formula & symmetry & theory & ΔE$_{f}$ [eV per atom] \\
\hline
MgMnPtO$_{6}$ & P$\bar{3}$1c & r²SCAN & -1.4 \\
CaMg$_{6}$In$_{6}$ & Immm & r²SCAN & -0.2 \\
Ni3Pt2Sn4 & P3m1 & r²SCAN & -0.4 \\
Zr$_{3}$NiIr$_{2}$ZnAl$_{2}$ & Amm2 & r²SCAN & -0.8 \\
ordered Cs$_{0.5}$Rb$_{0.5}$H & P4/mmm & r²SCAN+rVV10 & -0.3 \\
Rb$_{2}$NaBAs$_{2}$ & C2/m & r²SCAN+rVV10 & -0.5 \\
LiMn2(PO4)2·2H2O & P1 & r²SCAN+U & -2.0 \\
Hf$_{3}$FePt$_{12}$ & P4/mmm & r²SCAN & -0.9 \\
Sr$_{2}$AuGa$_{5}$ & Cmcm & r²SCAN & -0.6 \\
YFe2Ni & R-3m & r²SCAN & -0.1 \\
Ba$_{6}$Se$_{3}$SBr$_{2}$ & C2/m & r²SCAN+rVV10 & -2.3 \\
Mg$_{3}$Pd$_{4}$Ga$_{4}$ & Immm & r²SCAN & -0.5 \\
Ag$_{6}$Zn & R$\bar{3}$m & r²SCAN & 0.0 \\
MnInCrSe$_{3}$ & Cmcm & r²SCAN & -0.7 \\
C6H7N3O2 & P21/c & r²SCAN+rVV10 & -0.2 \\
SrGaF$_{6}$ & R$\bar{3}$m & r²SCAN & -3.0 \\